Calculated properties

| formula | space group | case | theory | remark | E$_{form}$ [eV] |
|---|---|---|---|---|---|
| NiPd$_3$Se$_6$ | R3 | neutral Pd monovacancy (VPd) (site 3 of 3), 30-site supercell, all Δμ = 0 relative to the elemental phases | HSE06 | doubtful: it includes the strain energy of another functional's geometry | 1.75 |
| Ag2SbBS4 | Pmn21 | neutral B vacancy, 32-atom cell, from the pure elements | PBEsol | - | 2.55 |
| Fr4IrO4 | C2/m | neutral Fr vacancy (6-fold site), 36-atom cell, from the pure elements | r2SCAN | not the ground state | 1.89 |
| Au$_7$Sr$_2$Zn | P-4m2 | neutral Au monovacancy (VAu) (site 2 of 5), 30-site supercell, all Δμ = 0 relative to the elemental phases | r2SCAN | - | 0.66 |
| Pt$_3$RuY$_4$ | P4/mmm | neutral Pt monovacancy (VPt) (site 1 of 2), 32-site supercell, all Δμ = 0 relative to the elemental phases | r2SCAN+SOC | doubtful: it includes the strain energy of another functional's geometry | 2.07 |
| MnMo$_5$Nb$_6$ | Immm | neutral H interstitial (H$_{i}$), 24-site supercell, all Δμ = 0 relative to the elemental phases | r2SCAN+rVV10 | - | -0.22 |
| CrO$_4$Sn | I-4m2 | neutral Cr on the Sn site (CrSn), 30-site supercell, all Δμ = 0 relative to the elemental phases | HSE06 | doubtful: it includes the strain energy of another functional's geometry | -0.05 |
| GaGeSb | R-3m | neutral Ga on the Sb site (GaSb), 24-site supercell, all Δμ = 0 relative to the elemental phases | r2SCAN+SOC | doubtful: it includes the strain energy of another functional's geometry | 0.93 |
| In7GaTe3Se5 | P3m1 | neutral Se vacancy (site 3 of 5), 48-atom cell, from the pure elements | SevenNet-0 (machine-learned potential) | doubtful: it includes the strain energy of another functional's geometry | 1.80 |
| Sr2Au6Zn3 | R-3c | neutral Zn vacancy, 44-atom cell, from the pure elements | PBEsol | - | 1.05 |
| Mg2InVO6 | R3 | neutral V vacancy, 40-atom cell, from the pure elements | HSE06 | doubtful: it includes the strain energy of another functional's geometry | 15.73 |
| Hf$_5$Si$_4$ | P-31m | neutral O interstitial (O$_{i}$), Si-rich limit, 54-atom supercell | rMS-RPBEl | doubtful: it includes the strain energy of another functional's geometry | -1.89 |
| B$_2$TiW | Pmc2$_1$ | neutral Ti on the W site (TiW), 32-site supercell, all Δμ = 0 relative to the elemental phases | LDA | doubtful: it includes the strain energy of another functional's geometry | -0.67 |
| AgHgPS4 | Pc | neutral P-on-Hg antisite, 28-atom cell, from the pure elements | r2SCAN | doubtful: it includes the strain energy of another functional's geometry | 2.17 |
| Hf$_3$Mg$_3$Zr | P6$_3$/m | neutral Zr self-interstitial (Zr$_{i}$), 28-site supercell, all Δμ = 0 relative to the elemental phases | PET-OMat-S (machine-learned potential) | - | 2.41 |
| C$_6$CoCs$_2$LiN$_6$ | Fm-3m | neutral C monovacancy (VC), 32-site supercell, all Δμ = 0 relative to the elemental phases | TM | doubtful: it includes the strain energy of another functional's geometry | 2.69 |
| Cl$_2$CuO$_2$Sr$_2$ | I4/mmm | neutral O monovacancy (VO), 35-site supercell, all Δμ = 0 relative to the elemental phases | MACE-MPA-0 (machine-learned potential) | - | 2.70 |
| Nb$_5$Te | Cmmm | neutral Te monovacancy (VTe), Nb-rich limit, 24-atom supercell | PBEsol | - | 2.90 |
| GeIr$_4$Si$_3$Y$_2$ | P-4m2 | neutral Si self-interstitial (Si$_{i}$), 30-site supercell, all Δμ = 0 relative to the elemental phases | PBEsol | - | 1.89 |
| Ba5Ge2Bi | I4/mcm | neutral Ge interstitial, 32-atom cell, from the pure elements | r2SCAN | - | 0.08 |
| BaPdSbO6 | P312 | neutral H interstitial, 27-atom cell, from the pure elements | PBEsol | - | -2.00 |
| I$_5$In$_4$Tl | Immm | neutral I monovacancy (VI) (site 1 of 3), 30-site supercell, all Δμ = 0 relative to the elemental phases | vdW-DF-C09 | doubtful: it includes the strain energy of another functional's geometry | 3.38 |
| AgCuHf$_2$ | P4mm | neutral B interstitial (B$_{i}$), 32-site supercell, all Δμ = 0 relative to the elemental phases | SevenNet-l3i5 (machine-learned potential) | - | 0.10 |
| Pb$_2$Se$_2$SnTe | P-3m1 | neutral Se monovacancy (VSe), 24-site supercell, all Δμ = 0 relative to the elemental phases | PET-MAD-S 1.6 (machine-learned potential) | - | 2.34 |